DFT results

rev-vdW-DF2//r2SCAN+rVV10 predicts that the reaction O-Ru(EtCp)* + H2O + H2O → O-Ru(OH)* + EtCpH + H2O (co-reactant's ligand exchange; following O-H* + Ru(EtCp)(dmpd) → O-Ru(EtCp)* + Hdmpd; the grafted Ru is bonded to one O and one OH of the surface; dmpd = 2,4-dimethylpentadienyl) on hydroxylated (101) surface of α-cristobalite SiO2, 4.9 OH nm⁻², all single silanols (1.63 nm² cell) (remark: r2SCAN+rVV10 missed its lab check on barriers; a lower path may exist; a spin crossing wasn't calculated; other bonds change too) has an overall kinetic barrier for reaction and desorption (largest cumulative climb between any state and a later one) of 4.40 eV. RPBE//r2SCAN+rVV10 predicts that the etch step (*Si)Si(OH)3 + OH(g) → *Si• + Si(OH)4(g) (OH• breaking the last Si-Si back bond; once the site has reacted with 2 H2O) on mono-H-terminated Si(111), one H per top-layer Si (1.15 nm² cell) (remark: r2SCAN+rVV10 missed its lab check on barriers; its electronic state is in doubt; no saddle was found; semilocal DFT tends to lower or remove radicals' barriers) has an overall barrier height with desorption, max(E_j − E_i) for state j after state i of 0.00 eV.